{"compound": "surface reaction SiH2I2_ads → SiH2I_ads + I_ads on tetragonal MoSi2(110) terminated by both Mo and Si atoms", "method": "r²SCAN+rVV10//rev-vdW-DF2", "remark": "not checked against measurements", "reaction energy with each species adsorbed separately [eV]": -0.07}
{"compound": "hydroxylated wurtzite ZnO(10-10), with 3.0 terminal OH, 3.0 bridging OH and 3.0 H2O per nm²", "system": "reaction O-H* + SiCl4 → O-SiCl3* + HCl (first ligand exchange), 1.34 nm² cell", "method": "r²SCAN+rVV10", "remark": "not checked against measurements; a surface atom is also pulled from its site", "overall reaction energy, from separated reactants to separated products [eV]": 0.34, "E_des (product) [eV]": 0.53}
{"compound": "decomposition of chemisorbed or physisorbed CH2OH to surface-bound HCHO and H on Al/Ru-terminated RuAl(110)", "method": "RPBE//rev-vdW-DF2", "remark": "not checked against measurements", "reaction energy with each species adsorbed separately [eV]": -0.82}
{"compound": "reaction Ti(HN(CH3)2)(N(CH3)2)Cp(NH)* → Ti(N(CH3)2)Cp(NH)* + HN(CH3)2* on N/Ti-terminated TiN(100)", "method": "r²SCAN+rVV10//rev-vdW-DF2", "remark": "this method puts whole depositions too far uphill", "reaction energy with each species adsorbed separately [eV]": -1.53}
{"compound": "reaction Cu(hfac)(cod)* → Cu(hfac)* + cod* on Al/Cu-terminated θ-CuAl2(101)", "system": "cod: 1,5-cyclooctadiene, hfac: hexafluoroacetylacetonate", "method": "optB88-vdW//rev-vdW-DF2", "remark": "this method puts whole depositions too far uphill", "reaction energy with each species adsorbed separately [eV]": -0.32}
{"compound": "dissociation of adsorbed HCHO to adsorbed HCO and H on Rh(111) with 1.9 preadsorbed acetylacetonate ligands per nm²", "system": "1.57 nm² cell, acac: acetylacetonate", "method": "RPBE//rev-vdW-DF2", "remark": "not checked against measurements", "reaction energy with each species adsorbed separately [eV]": -0.31}
{"compound": "reaction SiH2Cl2* → SiH2Cl* + Cl* on Si-terminated PtSi(011) (axes b < a < c) precovered with 6.3 Cl per nm²", "system": "1.58 nm² cell", "method": "optB88-vdW//rev-vdW-DF2", "remark": "not checked against measurements; the surface itself rearranges; the layer rearranges into a higher form than its reference, and a lower one may exist", "reaction energy with each species adsorbed separately [eV]": 0.66}
{"compound": "amorphous GeSe2", "system": "reaction Ge-Se + H2S → Ge-SH + H-Se of one molecule with one Ge-Se bond, mean over 3 typical bonds", "method": "PBE0-D3(BJ) on r²SCAN+rVV10 geometries", "remark": "the same calculation in r2SCAN+rVV10 missed its lab check on reaction energies; a learned potential made the glass; at some sites it includes a lasting rearrangement of the glass", "net reaction energy E_rxn (reference: molecule in vacuum and empty glass matrix, negative values favorable) [eV]": 0.36}
{"compound": "bare Ta(110)", "system": "reaction AlMe2* → AlMe* + Me* (further dissociation; following AlMe3 → AlMe2* + Me*; the grafted Al is bonded to four Ta of the surface), 1.23 nm² cell", "method": "r²SCAN+rVV10", "remark": "not checked against measurements; the initial surface has a lower form", "energy of reaction [eV]": -0.41, "reaction energy for forming the product at the most favourable site found [eV]": -0.75}
{"compound": "the reaction CH2CCH2O* → CH2CCH2* + O* on Co(0001)", "method": "optB88-vdW//rev-vdW-DF2", "remark": "not checked against measurements; the program warned about an electronic state", "reaction energy with each species adsorbed separately [eV]": -0.61}
{"compound": "hydroxylated α-Al2O3(0001) (15.3 bridging OH nm⁻²)", "system": "reaction O-H* + Al2Cl6 → O-Al2Cl5* + HCl (first ligand exchange), 1.37 nm² cell", "method": "rev-vdW-DF2//r²SCAN+rVV10", "remark": "not checked against measurements; other bonds change too", "energy of the separated products relative to the separated reactants [eV]": -1.94, "reaction energy from isolated reactants to adsorbed products (before desorption) [eV]": -2.60, "energy cost of releasing the product molecule from the surface into the gas phase [eV]": 0.66}
{"compound": "GeS2 in the amorphous state", "system": "reaction Ge-S + HBr → Ge-Br + H-S of one molecule with one Ge-S bond, lowest found in a search over such bonds", "method": "r²SCAN on r²SCAN+rVV10 geometries", "remark": "the same calculation in r2SCAN+rVV10 missed its lab check on reaction energies; a learned potential made the glass; the attacked bond doesn't fully break", "net reaction energy E_rxn (reference: molecule in vacuum and empty glass matrix, negative values favorable) [eV]": -0.79}
{"compound": "AlH(CH3)2* → Al(CH3)2* + H* over Al/Ni-terminated NiAl(110) carrying 2.4 dmap/nm²", "system": "1.64 nm² cell, dmap: 1-dimethylamino-2-propoxide", "method": "r²SCAN+rVV10//rev-vdW-DF2", "remark": "this method puts whole depositions too far uphill; the layer rearranges into a higher form than its reference, and a lower one may exist; an adsorbed state may be short-lived; the layer rearranges into a lower form than its reference; the layer has a lower arrangement that the search missed", "reaction energy with each species adsorbed separately [eV]": -0.09}
{"compound": "the reaction Hf(NH3)F3* → Hf(NH3)F2* + F* on Hf/N-terminated HfN(100)", "method": "rev-vdW-DF2", "remark": "this method puts whole depositions too far uphill", "reaction energy with each species adsorbed separately [eV]": 0.04}
{"compound": "(111) surface of germanium with one H atop every top-layer Ge atom", "system": "etch step (*Ge)3GeI + I2(g) → (*Ge)2GeI2 + *GeI (I2 breaking the Ge-Ge back bond), 1.25 nm² cell", "method": "r²SCAN+rVV10", "remark": "not checked against measurements; a ligand bridges two atoms, which the equation doesn't show; other bonds change too", "ΔE from the separated reactants to the product [eV]": 1.33}
{"compound": "amorphous Hf2Si2O5N2", "system": "reaction Hf-O + NH3 → Hf-NH2 + H-O of one molecule with one Hf-O bond, at one 2.24 Å bond picked for a low transition state, with the attacked Hf bonded to 6 O, and the leaving O to 1 Si and 2 Hf at angles of 98° and 142° to the bond", "method": "r²SCAN on r²SCAN+rVV10 geometries", "remark": "the same calculation in r2SCAN+rVV10 missed its lab check on reaction energies; a learned potential made the glass; other bonds change too; the search is unsure in glasses with a metal; includes a lasting rearrangement of the glass", "net reaction energy E_rxn (reference: molecule in vacuum and empty glass matrix, negative values favorable) [eV]": -0.16}
{"compound": "HCOOH(ads) → CHOH(ads) + O(ads) on Ir(111) at a PF3 precoverage of 2.9 nm⁻²", "system": "1.03 nm² cell", "method": "r²SCAN+rVV10//rev-vdW-DF2", "remark": "not checked against measurements", "reaction energy with each species adsorbed separately [eV]": 0.19}
{"compound": "β-Si3N4(0001) with mixed NH2 (6.0 per nm²) and NH (6.0 per nm²) termination", "system": "reaction N-H* + VCl4 → N-VCl3* + HCl (first ligand exchange), 1.50 nm² cell", "method": "RPBE//r²SCAN+rVV10", "remark": "not checked against measurements; other bonds change too", "overall reaction energy, from separated reactants to separated products [eV]": 0.36, "reaction energy from separated reactants to adsorbed products, before desorption [eV]": 0.08, "E_des (product) [eV]": 0.28}
{"compound": "clean bixbyite In2O3(111) surface", "system": "etch step *OH + *OH → *O + H2O(g) (H2O forming from OH and a neighbouring OH; once the site has reacted with 2 HF), 1.78 nm² cell", "method": "RPBE//r²SCAN+rVV10", "remark": "not checked against measurements; other bonds change too; the initial surface may have a lower form", "reaction energy (to the separated products, at the best site found) [eV]": 1.19}
{"compound": "NiSi(010) surface step CH2C(CH2)NH(ad) → CH2C(CH2)N(ad) + H(ad) (Ni/Si-terminated, cell edges b < a < c)", "method": "RPBE//rev-vdW-DF2", "remark": "not checked against measurements", "reaction energy with each species adsorbed separately [eV]": 0.12}
{"compound": "SiH2I2* → SiH2I* + I* over Si-terminated tetragonal WSi2(112) in the presence of 4.0 N(CH3)2 per nm²", "system": "1.24 nm² cell", "method": "r²SCAN+rVV10//rev-vdW-DF2", "remark": "not checked against measurements", "reaction energy with each species adsorbed separately [eV]": -1.06}
{"compound": "the reaction Pt(CH3)(cod)* → Pt(cod)* + CH3* on Pt(111)", "system": "cod: 1,5-cyclooctadiene", "method": "r²SCAN+rVV10//rev-vdW-DF2", "remark": "this method puts whole depositions too far uphill", "reaction energy with each species adsorbed separately [eV]": -0.84}
{"compound": "bare In0.5Ga0.5As(110)", "system": "etch step Cl2(g) → Cl (on 1 As) + Cl (on 1 Ga) (Cl2 breaking its Cl-Cl bond), 1.46 nm² cell", "method": "rev-vdW-DF2//r²SCAN+rVV10", "remark": "not checked against measurements; the alloy is an ordered stand-in", "reaction energy ΔEr (product relative to isolated reactants) [eV]": -2.68}
{"compound": "reaction Ni(tmeda)Cl* + Al(CH3)3Cl* → Ni(tmeda)(CH3)Cl* + Al(CH3)2Cl* on Al-terminated Ni2Al3(10-11)", "system": "tmeda: tetramethylethylenediamine", "method": "rev-vdW-DF2", "remark": "this method puts whole depositions too far uphill; a bond is so stretched that an adsorbate may be little more than its pieces", "reaction energy with each species adsorbed separately [eV]": -0.01}